Computed values

[r2SCAN+rVV10] clean TiN(100) slab, surface N atom (bonded to 5 Ti, and to Ru of the adsorbate; 0.1 Å below the adsorbate-free surface's top heavy atom) beside intact adsorbed (benzene)(1,3-cyclohexadiene)ruthenium, adsorbed at a surface density of 0.86 × 10¹⁴ per cm² (remark: partly dissociated, with a bond stretched by over 18%): shortest N-Ti bond distance = 2.05 Å, longest N-Ti bond distance = 2.15 Å, substrate–adsorbate bond distance d(N–Ru) = 2.07 Å